At the r2SCAN level, In2Zn2Mg2Sr (R-3m) shows an average Bader volume of Sr of 21.6 Å3, an average Bader volume of Mg of 8.7 Å3, an average Bader volume of Zn of 25.4 Å3 and an average Bader volume of In of 39.8 Å3.
According to r2SCAN, Zn4Mg8Ca (I4/mmm) has an average Bader volume of Ca of 16.3 Å3, an average Bader volume of Mg of 10.5 Å3 and an average Bader volume of Zn of 39.0 Å3.
At the r2SCAN level, ZnFeMnN (R3m) shows an average Bader volume of Mn of 10.6 Å3, an average Bader volume of Fe of 10.8 Å3, an average Bader volume of Zn of 15.2 Å3 and an average Bader volume of N of 9.4 Å3.
At the r2SCAN level, Au6AgBa2Si (R-3m) shows an average Bader volume of Ba of 28.4 Å3, an average Bader volume of Ag of 20.4 Å3, an average Bader volume of Au of 26.4 Å3 and an average Bader volume of Si of 10.2 Å3.
At the r2SCAN level, Sn6Nb6Sr (P6/mmm) shows an average Bader volume of Sr of 17.6 Å3, an average Bader volume of Nb of 18.0 Å3 and an average Bader volume of Sn of 26.6 Å3.
At the r2SCAN level, ordered Na0.75Li0.25NO3 (R32) shows an average Bader volume of Na of 8.4 Å3, an average Bader volume of Li of 4.3 Å3, an average Bader volume of N of 5.9 Å3 and an average Bader volume of O of 15.9 Å3.
According to r2SCAN, ZnPd7P2 (I4/mmm) has an average Bader volume of Pd of 16.0 Å3, an average Bader volume of Zn of 11.7 Å3 and an average Bader volume of P of 12.6 Å3.
At the r2SCAN level, PbPd2Pa2S6 (P-1) shows an average Bader volume of Pb of 24.1 Å3, an average Bader volume of Pd of 20.2 Å3, an average Bader volume of Pa of 18.9 Å3 and an average Bader volume of S of 27.2 Å3.